{"formula": "BaCu2O2", "sg": "I4_1/amd, no. 141", "case": "+6.75% shear strain between [001] and [100]", "xc": "DFT-PBEsol", "remark": "doubtful", "static dielectric constant": 16.3}
{"formula": "Cu5Si (pentacopper silicide)", "sg": "Cmmm, no. 65", "xc": "DFT-HSE06", "remark": "without LO-TO splitting", "highest zone-center phonon [cm⁻¹]": 261}
{"formula": "TiSnO4", "sg": "Cmmm", "xc": "r2SCAN+D3(BJ)-ATM", "volume [Å³ per atom]": 11.2}
{"formula": "LaPtAs", "sg": "P-6m2", "xc": "vdW-DF2", "elastic constant C13 [GPa]": 40.82, "elastic constant C33 [GPa]": 119.6, "elastic constant C44 [GPa]": 24.10, "Drude plasma energy (mean over directions) [eV]": 1.880, "Drude plasma energy (in the basal plane) [eV]": 2.048, "Drude plasma energy (along c) [eV]": 1.489}
{"formula": "O3PtSr", "sg": "Imma, no. 74", "xc": "HLE17", "hole mass (harmonic mean over directions) [m_e]": 1.910}
{"formula": "hexagonal yttrium disilicide", "xc": "PET-OMat-S (machine-learned potential)", "lowest optical phonon at the zone centre (negative if imaginary) [cm⁻¹]": 157.1}
{"formula": "Ba4ISbTe2", "sg": "I4/mmm, no. 139", "xc": "r2SCAN+D3(BJ)", "remark": "doubtful", "electron effective mass [electron masses]": 0.35}
{"formula": "BiPt2SbSc2", "sg": "P-4m2, no. 115", "xc": "DFT-r2SCAN", "density [g/cm³]": 10.16, "mean distance to the nearest neighbour [Å]": 2.770, "mean distance from Sb to its 4 nearest neighbours [Å]": 2.744, "mean distance from Bi to its 4 nearest neighbours [Å]": 2.820}
{"formula": "CuHf2Rh", "sg": "P4/mmm, no. 123", "xc": "r2SCAN+rVV10", "remark": "doubtful: it includes the strain energy of another functional's geometry", "formation energy [eV per atom]": -0.49}
{"formula": "Fe2Sb2Sr", "sg": "P-3m1, no. 164", "xc": "PBEsol+DMFT", "largest lasting moment of a d shell in the paramagnet [μB]": 2.235, "largest instantaneous moment of a d shell [μB]": 2.543}
{"formula": "AlGaSb2", "sg": "I-42d, no. 122", "xc": "DFT (LDA)", "electron effective mass [electron masses]": 0.14}
{"formula": "AuLaSi", "sg": "P6_3/mmc, no. 194", "xc": "DFT-r2SCAN", "density of states within about 0.2 eV of the Fermi level [states/eV per atom]": 0.444, "Drude plasma energy (mean over directions) [eV]": 2.559, "Drude plasma energy (in the basal plane) [eV]": 2.966, "Drude plasma energy (along c) [eV]": 1.433, "resistivity times mean free path, ρλ (mean over directions) [10⁻¹⁶ Ω m²]": 35.63, "resistivity times mean free path, ρλ (in the basal plane) [10⁻¹⁶ Ω m²]": 28.04}
{"formula": "CHfSZr", "sg": "P-6m2, no. 187", "xc": "DFT-r2SCAN", "resistivity from phonons at 300 K (in the basal plane) [μΩ cm]": 12.72, "resistivity from phonons at 300 K (along c) [μΩ cm]": 30.32, "electron-phonon coupling constant λ": 0.158, "electrons' mean free path at 300 K [nm]": 20.19}
{"formula": "RhRu7", "sg": "P-6m2, no. 187", "xc": "r2SCAN+SOC", "density of states within about 0.2 eV of the Fermi level [states/eV per atom]": 0.797}
{"formula": "Al2InP2Sb", "sg": "Imm2, no. 44", "xc": "DFT-r2SCAN", "electron effective mass [electron masses]": 0.34}
{"formula": "AgCo2Hf", "sg": "P4/mmm, no. 123", "case": "on the lattice of HfCo2Cu", "xc": "BLYP", "magnetic moment [μB per atom]": 0.19}